DFT results

Compound, Space group, Case, Theory, Remark, Result
monoclinic hafnium(IV) oxide, -, "Hf-site Si paired with an O vacancy defect, on the O site with 3 Hf neighbours at a mean 2.08 Å, net spin 0 μB at charge -2 and 1 μB at charge -3, in a metastable form at charge -2", HISS, it has rearranged away from the named sites; one charge is never the lowest (negative U); the host also self-traps holes; such values missed their lab check, vertical emission energy if radiative (hole capture at charge -3) 4.35 eV
ZrSiO4, I41/amd, "Y on Zr's site, net spin 2 μB at charge +1 and 1 μB at charge 0", hybrid DFT (HSE06), such energies were too low in their lab check, vertical emission energy if radiative (electron capture at charge +1) 5.10 eV; vertical photoionization energy (hole release from charge +1) 1.36 eV
4H-carborundum, -, "Si-site Mg paired with a F interstitial defect, on the quasi-cubic site of Si, net spin 2 μB at charge +1 and 1 μB at charge 0", HISS, the spin is unsure; such values missed their lab check, vertical emission energy if radiative (electron capture at charge +1) 2.33 eV; vertical photoionization energy (electron release from charge 0) 3.45 eV; vertical emission energy if radiative (hole capture at charge 0) 0.23 eV; vertical photoionization energy (hole release from charge +1) 1.35 eV
hafnium zirconate, "Pc, monoclinic", "O-site N, on the O site with 2 Hf + 2 Zr neighbours at a mean 2.19 Å, net spin 1 μB at charge 0 and 0 μB at charge -1, in a metastable form at charge 0", HISS, one charge is never the lowest (negative U); the host also self-traps holes; such values missed their lab check, vertical emission energy if radiative (hole capture at charge -1) 0.86 eV; vertical photoionization energy (hole release from charge 0) 3.54 eV
rutile tin(IV) oxide, -, "Sn-site Pd, net spin 1 μB at charge +1 and 0 μB at charge 0", HISS, such values missed their lab check, vertical emission energy if radiative (electron capture at charge +1) 2.05 eV; vertical photoionization energy (hole release from charge +1) 2.00 eV
hexagonal La2O3, P-3m1, "Cu on La's site, net spin 0 μB at charge 0 and 1 μB at charge -1", DD-r2SCAN, it has rearranged away from the named sites; the host also self-traps holes; such values missed their lab check, vertical emission energy if radiative (hole capture at charge -1) 0.57 eV; vertical photoionization energy (hole release from charge 0) 3.16 eV
bixbyite In2O3, Ia-3, "Ga on In's site next to a vacancy of In, on the In site with 6 O neighbours at a mean 2.19 Å and the In site with 6 O neighbours at a mean 2.19 Å, net spin 1 μB at charge -2 and 0 μB at charge -3, in a metastable form at charge -3", HISS, one charge is never the lowest (negative U); the host also self-traps holes; such values missed their lab check, vertical emission energy if radiative (hole capture at charge -3) 1.23 eV
α-Al2O3, R-3c, "vacancy of O next to a vacancy of O, net spin 0 μB at charge +2 and 1 μB at charge +1", HISS, such values missed their lab check, vertical emission energy if radiative (electron capture at charge +2) 3.80 eV; vertical photoionization energy (electron release from charge +1) 6.18 eV; vertical emission energy if radiative (hole capture at charge +1) 3.27 eV; vertical photoionization energy (hole release from charge +2) 5.65 eV